Bi2CuF12 [P-1] by r2SCAN+rVV10 -> depth of the monolayer conduction band minimum below the vacuum level 8.17 eV, single-layer total magnetization 1 μB per formula unit, vertical distance between the top and bottom atoms of a layer 7.79 Å, centre-to-centre layer separation in the crystal 8.26 Å, minimum interatomic separation between neighbouring layers 2.77 Å
diamond cubic silicon [Fd-3m], Si_i-Pt_Si complex by DFT-HSE06 (remark: Pt_Si–Si_i(0) has rearranged away from the named sites) -> E_bind for E_F = E_v + E_g/2 (positive = bound) 3.65 eV, E_bind for n-type limit, E_F = E_c (positive = bound) 3.47 eV, E_bind for neutral pair from neutral constituents (positive = bound) 3.81 eV
Ca3Al2P4 [C2/c], C_P center, frac. coords [0.16, 0.09, 0.94], Wyckoff symbol 8f by r2SCAN with HSE06 band edges -> unpaired-electron count n_unp at a net charge of 0 1, unpaired-electron count n_unp at a net charge of -1 0.00
Lu3B5O12 [Pmna], B vacancy, site 8i at 0.2 0.47 0.85 by DFT-HSE06 (remark: further charges may be stable) -> (−2/−3) level relative to the valence band maximum 2.55 eV, (−2/−3) level's depth below the conduction band minimum 4.62 eV
TaCoP(210) slab [Pnma], P-terminated, with Ta beneath by DFT-r2SCAN -> μ_loc (topmost Co atoms) 1.00 Bohr magnetons
BaPdTe [P63/mmc], (10-12) surface, ending in PdTe over 2 Ba, from the bulk band edges by DFT-HSE06 -> ionization potential (IP) 3.08 eV
β-gallia, Sn_Ga-Ge_Ga complex by DFT-HSE06 -> E_bind for (Ge_Ga-Sn_Ga) (q = +2) from Ge_Ga (q = +1) + Sn_Ga (q = +1) (positive = bound) -0.37 eV
Ni3Ga(110) slab [Pm-3m], terminated by half a plane of Ni, with NiGa beneath by DFT-r2SCAN -> workfunction 4.34 eV
BaMo3O10 (barium trimolybdate) [P2_1/c], (10-1) facet, terminated by 2 O, with O, Mo, MoO, O, half a plane of O, Ba, O, Mo, 2 O, O, 2 O, O and Mo, pattern: 2 of 2 that end so beneath, from the bulk band edges by DFT-r2SCAN -> ionization potential (IP) 8.72 eV
Co2NbSn(111) slab [Fm-3m], Nb-terminated, with Co beneath by DFT-r2SCAN -> workfunction 3.63 eV
double perovskite Ca2CoWO6(001) slab, terminated by 2 O, with CoW beneath, from the bulk band edges by r2SCAN+U -> ionization potential (IP) 6.09 eV
rutile germanium oxide, diffusion of the Al_Ge-v_Ge complex, net charge -5 by DFT-r2SCAN (remark: The guest and the vacancy have formal charges of one sign, so they may repel, and be kept together only by the definition) -> migration energy along [1 -1 0] 2.67 eV, maximum saddle-point energy of jumps in which the solute moves 2.08 eV, migration barrier ΔE_m in all three dimensions (upper limit) 2.98 eV
BaW2O6(11-1) slab [C2/m], terminated by 2 O, with W beneath, from the bulk band edges by DFT-HSE06 -> ionization potential (IP) 5.02 eV
Cs3AsS4 (cesium tetrathioarsenate) [Pnma], v_As center, Δμ at the growth limit of lowest defect ΔH_f by r2SCAN+rVV10 with HSE06 band edges -> defect formation energy ΔH_D,q (q = +3, E_F = E_V) -1.00 eV, defect formation energy ΔH_D,q (q = +2, E_F = E_V) -1.20 eV, defect formation energy ΔH_D,q (q = +1, E_F = E_V) -1.09 eV, defect formation energy ΔH_D,q (q = 0, E_F = E_V) 1.48 eV, defect formation energy ΔH_D,q (q = -1, E_F = E_V) 3.65 eV, defect formation energy ΔH_D,q (q = -2, E_F = E_V) 7.34 eV
sphalerite-type cadmium telluride by r2SCAN+rVV10 -> d_NN(Cd–Te) 2.82 Å
Cd0.75Mg0.25SiAs2 [I-42d], random alloy by DFT-HSE06 -> calculated band gap 1.66 eV
SnTe3O8 [Ia-3], Al_Sn center by r2SCAN with HSE06 band edges (remark: further charges may be stable) -> zero-phonon line (ZPL) for electron capture at q = 0 3.67 eV, d_FC (electron capture, initial charge state 0) 1.19 eV, avg. phonon energy (e⁻ capture at q = 0) 56 meV, lower bound on the HR factor for electron capture at charge 0 21.2, classical barrier for nonradiative electron capture in the 0 charge state 1.30 eV, luminescence band maximum for radiative capture of an electron by the defect with charge 0 2.48 eV
Mg8B5N10I [Imma], C_N center, 16j, frac. coords. 0.14 0.12 0.1 by r2SCAN with HSE06 band edges -> zero-phonon transition energy for hole capture by the q = -1 defect 2.09 eV, d_FC (hole capture, initial charge state -1) 0.69 eV, mean energy of the phonons coupled to hole capture by a centre of charge -1 89 meV, lower-bound estimate of the Huang–Rhys parameter S for hole trapping in charge state -1 7.8, classical activation energy for non-radiative capture of a hole by the defect with charge -1 0.71 eV, free-to-bound emission peak (radiative hole capture, initial q = -1) 1.40 eV
SrAgP [P63/mmc], Sr vacancy, in the growth that favours it most by r2SCAN with HSE06 band edges -> ΔH_f (E_F = E_VBM + E_g/2) 0.34 eV
PbO (lead monoxide) [Pmn2_1] by r2SCAN+rVV10 -> calculated single-layer band gap 2.90 eV, calculated monolayer direct band gap 2.97 eV, calculated monolayer bandgap with SOC 2.74 eV
MgZrNi2Bi2(001) slab [I-42d], terminated by 2 Ni, with MgZrBi2 beneath, from the bulk band edges by DFT-HSE06 -> ionization potential (IP) 3.59 eV
BaSe2 (barium diselenide) [C2/c], (111) facet, Se-terminated, with Ba, Se and Se beneath by r2SCAN+rVV10 -> outward shift δz of outer Se atoms with respect to mid-slab 0.10 Å
Cu7Ag(110) slab [Cmmm], Cu-terminated, with Cu, Cu and Cu beneath by DFT-r2SCAN -> workfunction 4.33 eV
KF·2H2O [Pmc2_1], F_O center, Wyckoff 2b, (x, y, z) = (0.5, 0.21, 0.6) by r2SCAN+rVV10 with HSE06 band edges -> (+1/−1) level relative to the valence band maximum 4.36 eV, (+1/−1) level's depth below the conduction band minimum 2.92 eV
Nb3Sb2Te5 [I-43m], self-trapped hole polaron by DFT-r2SCAN (remark: no self-trapped carrier was found) -> trapping energy E_trap 0.00 eV
LuCo3B2(0001) slab [P6/mmm], terminated by 3 Co, with LuB2 beneath by DFT-r2SCAN -> workfunction 4.61 eV
ordered Mg0.25Cd0.5Zn0.25O [Imma], v_O center, Wyckoff position 8i (0.23, 0.25, 0.49) by r2SCAN with HSE06 band edges (remark: further charges may be stable) -> (+2/+1) level relative to the valence band maximum 1.73 eV, (+2/+1) level's depth below the conduction band minimum 0.19 eV, (+1/0) level relative to the valence band maximum 1.84 eV, (+1/0) level's depth below the conduction band minimum 0.08 eV
BaCuS3(001) slab [P2_1], S-terminated, with S and Ba beneath by r2SCAN+rVV10 -> surface energy 0.43 J/m^2
Ti3Zn3N(100) slab [Fd-3m], Ti-terminated, with 2 Zn beneath by DFT-r2SCAN -> workfunction 4.13 eV
La2Pd2O5 [P4_2/m], Hf_La center, Δμ at the growth limit of lowest defect ΔH_f by r2SCAN with HSE06 band edges (remark: further charges may be stable) -> defect formation energy ΔH_D,q (q = +1, E_F = E_V) 0.45 eV
Sr2V0.25Mn0.75O4 [I4/mmm], configurationally random alloy by r2SCAN+U -> mean abs. μ_spin in Mn spheres 2.73 Bohr magnetons
β-trilithium phosphate [Pmn2_1], Cl_O center, Wyckoff 4b, (x, y, z) = (0.21, 0.69, 0.4) by DFT-HSE06 (remark: further charges may be stable) -> (+1/−1) level relative to the valence band maximum 5.35 eV, (+1/−1) level's depth below the conduction band minimum 2.66 eV